{"formula": "Na₃Eu(CO₃)₃", "sg": "Ama2, orthorhombic", "xc": "r2SCAN and HSE06", "wavenumber of the highest-lying longitudinal polar phonon [cm⁻¹]": 1582}
{"formula": "Ba2Ag2Se3", "sg": "C2/m", "xc": "r2SCAN and r2SCAN+rVV10", "wavenumber of the highest-lying longitudinal polar phonon [cm⁻¹]": 182}
{"formula": "Mg(NH₃)₂Br₂", "sg": "Pnma, orthorhombic", "xc": "r2SCAN and r2SCAN+rVV10", "wavenumber of the highest-lying longitudinal polar phonon [cm⁻¹]": 3521}
{"formula": "C₁₂H₁₄N₄", "sg": "P1̄, triclinic", "xc": "r2SCAN and r2SCAN+rVV10", "wavenumber of the highest-lying longitudinal polar phonon [cm⁻¹]": 3256}
{"formula": "Cs₂Al₂As₂O₇", "sg": "Imm2, orthorhombic", "xc": "DFT-r2SCAN", "wavenumber of the highest-lying longitudinal polar phonon [cm⁻¹]": 965}
{"formula": "La₃CuSiS₇", "sg": "P6₃, hexagonal", "xc": "DFT-r2SCAN", "wavenumber of the highest-lying longitudinal polar phonon [cm⁻¹]": 560}
{"formula": "CoC₆O₂N₆H₈", "sg": "C2/m, monoclinic", "xc": "r2SCAN+rVV10 and HSE06", "remark": "has imaginary modes", "wavenumber of the highest-lying longitudinal polar phonon [cm⁻¹]": 3367}
{"formula": "La₂SF₄", "sg": "R3̄m, rhombohedral", "xc": "DFT-r2SCAN", "wavenumber of the highest-lying longitudinal polar phonon [cm⁻¹]": 429}